Calculated properties

In3S6Y (space group P21/m, #11), S_i, in the growth regime where the defect forms most readily / r²SCAN with HSE06 band edges / E_form (E_F at midgap): 1.44 eV
Sb2Se2Te (space group R3m, #160), Sb_i, in the growth regime where the defect forms most readily / r²SCAN+rVV10 with HSE06 band edges (remark: further charges may be stable) / E_form (E_F at midgap): 1.44 eV
Ga7InO12 (space group P-1, #2), Ga_In, in the growth regime where the defect forms most readily / r²SCAN with HSE06 band edges / E_form (E_F at midgap): -0.05 eV
MgPdPt2O6 (space group Cmmm), O vacancy, site 8p at 0.21 0.37 0, in equilibrium with the phases into which the crystal would decompose / r²SCAN with HSE06 band edges (remark: further charges may be stable) / E_form (E_F at midgap): 1.27 eV